Computed values

| compound | system | method | remark | result |
|---|---|---|---|---|
| H2O on the (110) surface of molybdenum precovered with 15.2 oxygen atoms per nm² | lateral cell area: 1.12 nm² | rev-vdW-DF2 | the surface itself rearranges | shortest adsorbate-to-substrate O–Mo bond distance 2.25 angstrom; intramolecular O–H bond length of the adsorbed species 0.98 angstrom |
| RuO4 adsorbed on the clean β-Mo2N(001) surface | intact molecule, surface coverage 0.69 nm^-2 | r²SCAN+rVV10 | partly dissociated, with a bond stretched by over 18%; the surface is metastable, as it has a lower form | shortest O(adsorbate)-Mo(surface) bond length 1.81 angstrom; largest adsorption-induced change in Ru-O bond length 0.317 angstrom |